According to r²SCAN ΔSCF on r²SCAN+rVV10 geometries, a C atom (bonded to 3 H and C; one of 4 alike) of intact adsorbed SiH3(NiPr2) on dehydrated amorphous SiO2 with strained, exposed Si sites and 1.4 free OH/nm² (areal coverage of 0.69 per square nanometer) (remark: not checked against measurements; one small patch, and a learned potential made the glass; the surface is metastable, as it has a lower form; at best metastable, as a reacted form is lower) has a core-level C 1s binding-energy shift (relative to C bonded to 3 H and C in gaseous SiH3(NiPr2)) of 0.22 eV, an initial-state part of the C 1s shift (relative to C bonded to 3 H and C in gaseous SiH3(NiPr2)) of 1.03 eV and a final-state (screening) part of the C 1s shift (relative to C bonded to 3 H and C in gaseous SiH3(NiPr2)) of -0.81 eV.